Simulation summary

N₂H₄ on 1 ML CH₃-capped Si(111) (one CH₃ atop each top Si) (adsorbed as the whole molecule, 0.87 per square nanometre) was studied in r²SCAN+rVV10, where its smallest interatomic distance between non-bonded adsorbate N and surface H atoms equals 2.63 Å, its largest change in N-H bond length on adsorption equals 0.002 Å and its largest change in N-N bond length on adsorption equals -0.001 Å.